## wurtzite Al0.75Sc0.25N with O on 6.25% of the anion sites and compensating vacancies on 2.08% of the cation sites, (0001) film at -2% biaxial strain, one quasi-random Al35Sc12N45O3 cell, uniform polarization reversal through the layered hexagonal structure
HSE06 on r2SCAN+rVV10 geometries results
remark: not checked against measurements
activation barrier for ferroelectric switching: 425.9 meV per formula unit

## wurtzite AlN with Zr on 6.25% of the cation sites and compensating vacancies on 2.08% of the cation sites, (0001) film at -2% biaxial strain, one quasi-random Al44Zr3N48 cell, uniform polarization reversal through the layered hexagonal structure
HSE06 on r2SCAN+rVV10 geometries results
remark: not checked against measurements
activation barrier for ferroelectric switching: 467.2 meV per formula unit